According to rSCAN, In2Al3As5 [#160] has a m_e* of 0.09 m_0.
According to PBE+D3(BJ), orthorhombic SiS2 [Ibam] has a m_e* of 0.90 m_0.
According to DFT (LDA), Pb2SSe [#38] has a m_e* of 0.15 m_0.
According to DFT (r2SCAN), cubic perovskite CsPbBr3 (-1.6% uniaxial deformation along [111]) (remark: doubtful: the result may have an error that comes from the set-up or the analysis) has a m_e* of 0.23 m_0.
At the DFT-PBEsol level, InGa2N3 [#119] (-2% uniaxial deformation along [001]) shows a m_e* of 0.09 m_0.
At the mBJ level, YNbO4 [P-4m2] (remark: doubtful) shows a m_e* of 0.91 m_0.
According to DFT (r2SCAN), WMoS2Se2 [#6] (-3% isotropic strain within the (001) plane) (remark: doubtful) has a m_e* of 0.49 m_0.
According to rev-vdW-DF2, KLiTe [#129] (+1.5% isotropic strain within the (001) plane) has a m_e* of 0.21 m_0.